1. rhombohedral ordered Sn0.5Ge0.5Se in R3m: HSE06 with spin-orbit coupling HSE06+SOC band gap 0.08 eV